At the HSE06 level, Ca_Al-C_N in AlN (aluminum nitride) (charge +1, spin 1/2, about Cs symmetry, nucleus: Al with 3 N at 1.87 Å and 1 C at 1.97 Å, 3.3 Å from the atom with the most spin) (remark: this charge is never the stable one; the isotropic part lacks core polarization) shows a ²⁷Al Fermi contact coupling A_iso of 5.89 MHz and a ²⁷Al anisotropic hyperfine constant b (A∥ = a + 2b) of -1.30 MHz.